Formula & Case & Method & Remark & Result \\
\hline
gaseous RuH2(CO)4⁺ & doublet, rearranged, cation of: tetracarbonyldihydridoruthenium & ωB97X-D3(BJ) & - & Hirshfeld charge on the Ru atom 0.34 e; Hirshfeld charge on each H atom 0.06 e; Hirshfeld spin population on the Ru atom 0.79; Hirshfeld spin population on each H atom 0.03 \\
gaseous RuOF2 & name: difluorooxoruthenium & ωB97X-D3(BJ) & - & Hirshfeld charge on the Ru atom 0.74 e; Hirshfeld charge on the O atom -0.20 e; Hirshfeld charge on each F atom -0.27 e \\
gaseous RuOI2 & name: diiodooxoruthenium & ωB97X-D3(BJ) & a ground state's spin is unsure & Hirshfeld charge on the Ru atom 0.41 e; Hirshfeld charge on the O atom -0.18 e; Hirshfeld charge on each I atom -0.11 e \\
gaseous RuHCl⁻ & quartet, anion of: chlorohydridoruthenium & ωB97X-D3(BJ) & - & Hirshfeld charge on the Ru atom -0.22 e; Hirshfeld charge on the H atom -0.27 e; Hirshfeld charge on the Cl atom -0.51 e; Hirshfeld spin population on the Ru atom 2.86; Hirshfeld spin population on the H atom 0.03; Hirshfeld spin population on the Cl atom 0.11 \\
gaseous RuCp(dmpd) & name: (cyclopentadienyl)(2,4-dimethylpentadienyl)ruthenium & ωB97X-D3(BJ) & - & Hirshfeld charge on the Ru atom 0.34 e; Hirshfeld charge on the cyclopentadienyl ligand -0.11 e; Hirshfeld charge on the 2,4-dimethylpentadienyl ligand -0.23 e \\
gaseous RuI2(CO)4 & name: tetracarbonyldiiodoruthenium & ωB97X-D3(BJ) & - & Hirshfeld charge on the Ru atom 0.25 e; Hirshfeld charge on each I atom -0.22 e; least positive Hirshfeld charge on one carbonyl ligand 0.03 e; most positive Hirshfeld charge on one carbonyl ligand 0.06 e \\
gaseous RuHCl2 & name: dichlorohydridoruthenium & ωB97X-D3(BJ) & - & Hirshfeld charge on the Ru atom 0.49 e; Hirshfeld charge on the H atom -0.03 e; Hirshfeld charge on each Cl atom -0.23 e; Hirshfeld spin population on the Ru atom 2.52; Hirshfeld spin population on the H atom -0.02; Hirshfeld spin population on each Cl atom 0.25 \\
gaseous RuOF4⁻ & doublet, anion of: tetrafluorooxoruthenium & ωB97X-D3(BJ) & a ground state's spin is unsure & Hirshfeld charge on the Ru atom 0.74 e; Hirshfeld charge on the O atom -0.30 e; least positive Hirshfeld charge on one F atom -0.41 e; most positive Hirshfeld charge on one F atom -0.31 e; Hirshfeld spin population on the Ru atom 0.62; Hirshfeld spin population on the O atom 0.31 \\
gaseous RuOF & name: fluorooxoruthenium & ωB97X-D3(BJ) & a ground state's spin is unsure & Hirshfeld charge on the Ru atom 0.53 e; Hirshfeld charge on the O atom -0.24 e; Hirshfeld charge on the F atom -0.29 e; Hirshfeld spin population on the Ru atom 0.86; Hirshfeld spin population on the O atom 0.13; Hirshfeld spin population on the F atom 0.01 \\
gaseous RuCpH(CO)⁺ & doublet, cation of: carbonyl(cyclopentadienyl)hydridoruthenium & ωB97X-D3(BJ) & - & Hirshfeld charge on the Ru atom 0.52 e; Hirshfeld charge on the cyclopentadienyl ligand 0.40 e; Hirshfeld charge on the lone H on the central Ru -0.02 e; Hirshfeld charge on the carbonyl ligand 0.10 e; Hirshfeld spin population on the Ru atom 0.77; Hirshfeld spin population on the cyclopentadienyl ligand 0.15 \\
gaseous RuO2H2 & name: dihydridodioxoruthenium & ωB97X-D3(BJ) & - & Hirshfeld charge on the Ru atom 0.65 e; Hirshfeld charge on each O atom -0.29 e; Hirshfeld charge on each H atom -0.03 e \\
gaseous RuCpMe(CO) & name: carbonyl(cyclopentadienyl)(methyl)ruthenium & ωB97X-D3(BJ) & - & Hirshfeld charge on the Ru atom 0.33 e; Hirshfeld charge on the cyclopentadienyl ligand -0.03 e; Hirshfeld charge on the methyl ligand -0.20 e; Hirshfeld charge on the carbonyl ligand -0.10 e \\
gaseous RuCpH⁻ & doublet, anion of: (cyclopentadienyl)hydridoruthenium & ωB97X-D3(BJ) & a ground state's spin is unsure & Hirshfeld charge on the Ru atom -0.04 e; Hirshfeld charge on the cyclopentadienyl ligand -0.69 e; Hirshfeld charge on the lone H on the central Ru -0.27 e; Hirshfeld spin population on the Ru atom 0.86; Hirshfeld spin population on the cyclopentadienyl ligand 0.11; Hirshfeld spin population on the lone H on the central Ru 0.02 \\
gaseous Ru(EtCp)(CO)⁺ & singlet, cation of: carbonyl(ethylcyclopentadienyl)ruthenium & ωB97X-D3(BJ) & - & Hirshfeld charge on the Ru atom 0.50 e; Hirshfeld charge on the ethylcyclopentadienyl ligand 0.42 e; Hirshfeld charge on the carbonyl ligand 0.08 e \\
gaseous RuMe⁻ & triplet, anion of: methylruthenium & ωB97X-D3(BJ) & - & Hirshfeld charge on the Ru atom -0.58 e; Hirshfeld charge on the methyl ligand -0.42 e; Hirshfeld spin population on the Ru atom 1.98; Hirshfeld spin population on the methyl ligand 0.02 \\
gaseous RuHCl3⁺ & doublet, rearranged, cation of: trichlorohydridoruthenium & ωB97X-D3(BJ) & a ground state's spin is unsure & Hirshfeld charge on the Ru atom 0.66 e; Hirshfeld charge on the H atom 0.20 e; least positive Hirshfeld charge on one Cl atom -0.03 e; most positive Hirshfeld charge on one Cl atom 0.18 e; Hirshfeld spin population on the Ru atom 0.82; Hirshfeld spin population on the H atom 0.00 \\